DFT results

Task: estimate the PBEsol on HSE06 geometries result for Li on Al's site next to Si on Al's site in wurtzite AlN in P63mc (charge 0, spin 1/2, about C1 symmetry, nucleus: Li with 4 N at 1.93 to 2.36 Å, part of the defect, 2.36 Å from the atom with the most spin).
Answer: isotropic ⁷Li hyperfine coupling a -0.55 MHz, axial ⁷Li hyperfine coupling b (A∥ = a + 2b) 1.72 MHz, quadrupole coupling eQVzz/h of ⁷Li -0.32 MHz and net spin on the atom (in its Voronoi cell) 0.021 electrons